DFT results

Crystal	System	Functional	Remark	Result
amorphous silicon-boron-nitrogen-hydrogen (15 at.% Si, 22 at.% B, 31 at.% N and 32 at.% H, density 2.492 g/cm³)	-	r2SCAN+rVV10	a learned potential made the glass; this method failed its lab check; its conductivities tend to be low	Allen-Feldman thermal conductivity at 300 K 1.12 W/(m K); thermal diffusivity at 300 K 0.509 mm²/s
amorphous Al53B40Si7 oxide	-	r2SCAN+rVV10	a learned potential made the glass; this method failed its lab check; its conductivities tend to be low	Allen-Feldman thermal conductivity at 300 K 0.963 W/(m K); thermal diffusivity at 300 K 0.462 mm²/s
amorphous Te0.51As0.26Si0.23	-	r2SCAN+rVV10	a learned potential made the glass; this method failed its lab check; its conductivities tend to be low	Allen-Feldman thermal conductivity at 300 K 0.119 W/(m K); thermal diffusivity at 300 K 0.0999 mm²/s
amorphous O-Ta (28.6 at.% Ta, balance O)	bismuth at the tantalum position (BiTa), mean value for the sites sampled	HSE06	this method failed its lab check; a learned potential made the glass; the carrier often lies away from the defect	transition level above valence band (+1/0) 1.66 eV; transition level below conduction band (+1/0) 3.23 eV; transition level above valence band (+1/-1) 1.95 eV; transition level below conduction band (+1/-1) 2.93 eV; transition level above valence band (+1/-2) 1.75 eV; transition level below conduction band (+1/-2) 3.13 eV